Calculated properties

We ran DFT-PBE on the (010) face of monoclinic Ag1 Cu1 S2 (space group P2<sub>1</sub>/c) (7.0 Å film) and found that its ionization potential is 5.34 eV.
We ran hybrid DFT (HSE06) on the (001) face of tetragonal Li1 O2 Sc1 (space group P4<sub>1</sub>2<sub>1</sub>2) (8.2 Å film) and found that its ionization potential is 5.95 eV.
When the (110) surface of zinc-blende CdSe (space group F-43m) (8.8 Å film) is calculated with revPBE, the ionization potential is 5.65 eV. In experiments on CdSe (phase not stated), the ionisation energy is 6.62 eV (single crystal, (110) face, 1x1 surface).
We ran PW91 on the (100) face of orthorhombic In2 S1 Te1 (space group Pmn2<sub>1</sub>) (8.4 Å film) and found that its ionization potential is 5.35 eV.
We ran HSE06@PBE on a two-dimensional crystal of rhombohedral As1 Sb1 Se2 Te1 (space group R3m) (1 layer) (remark: doubtful) and found that its ionization potential is 5.65 eV.
When the (11-20) face of rhombohedral Ni2 Sb2 Sr1 Ti1 (space group R3m) (4.3 Å film) is calculated with DFT (LDA), the ionization potential is 3.53 eV.
We ran r2SCAN+D3(BJ) on a sheet of SnO and found that its ionization potential is 5.78 eV.
We ran DFT-PBEsol on the (100) face of monoclinic Al2 N3 Y1 (space group P2<sub>1</sub>/m) (11.1 Å film) and found that its ionization potential is 2.90 eV.
We ran rSCAN on a two-dimensional crystal of Ge4 H1 and found that its ionization potential is 4.62 eV.
When the (100) surface of AlB2N3 (space group Imm2) (5.5 Å film) is calculated with LAK, the ionization potential is 6.02 eV.
When the (001) face of tetragonal Ag4 O4 W1 (space group I4/mmm) (9.7 Å film) is calculated with DFT-PBE, the ionization potential is 5.30 eV.
When the (10-11) face of akimotoite (MgSiO<sub>3</sub>) (7.8 Å film) is calculated with DFT-PBE, the ionization potential is 5.41 eV.
When a neutral Sn-on-Se antisite (site 3 of 4) in a sheet of Ge1 S2 Se4 Sn2 (27-atom cell) is calculated with hybrid DFT (HSE06) (remark: doubtful), the ionization potential is 4.92 eV.
When a two-dimensional crystal of Mo1 S4 W1 (under +2% of biaxial strain in its plane) is calculated with SCAN, the ionization potential is 5.93 eV.
We ran hybrid DFT (HSE06) on the (11-20) face of trigonal Ga1 N2 Sc1 (space group P3m1) (10.1 Å film) and found that its ionization potential is 5.00 eV.
When the (11-20) surface of Li2ZnSi3 (space group P3m1) (4.1 Å film) is calculated with DFT-PBEsol, the ionization potential is 3.88 eV.
We ran r2SCAN+rVV10 on a sheet of Mo3SSe4Te (space group Cm) (2 layers) (remark: doubtful) and found that its ionization potential is 5.63 eV.
We ran DFT-PBE on a two-dimensional crystal of Hf3 S2 Se6 Zr1 and found that its ionization potential is 5.71 eV.
We ran DFT-PBE on the (11-20) face of wurtzite InAs (space group P6<sub>3</sub>mc) (4.3 Å film) and found that its ionization potential is 5.21 eV. When InAs (F-43m) is measured, the ionisation energy is 5.3 eV (photoemission threshold).
When a two-dimensional crystal of orthorhombic Mo1 Se4 W1 (space group Pmma) (1 layer) is calculated with r2SCAN+rVV10, the ionization potential is 5.46 eV.
We ran DFT-PBE on the (100) face of tetragonal As1 K1 Mg1 (space group P4/nmm) (6.9 Å film) and found that its ionization potential is 3.58 eV.
We ran DFT-PBEsol on the (100) face of orthorhombic Hf3 O8 Zr1 (space group Cmmm) (10.3 Å film) and found that its ionization potential is 6.95 eV.
When a neutral As-on-In antisite in a sheet of LuInAsCl (36-atom cell) is calculated with DFT-PBEsol (remark: doubtful), the ionization potential is 3.86 eV.
When the (110) face of cubic Cs1 I1 (space group Fm-3m) (5.4 Å film) is calculated with HSE06@PBE, the ionization potential is 6.05 eV. As measured, Cs1 I1 (Pm-3m) has an ionisation energy of 6.4 eV (photoemission threshold).